DFT results

Task: estimate the DFT-r2SCAN result for RuCoNiPdSi8 in R3m (remark: doubtful: the cell and its end members may not have kept one structure).
Answer: excess enthalpy over a mechanical mixture of R3̄m RuCoNi₂Si₈ and R3̄m RuCoPd₂Si₈ 3.913 meV atom⁻¹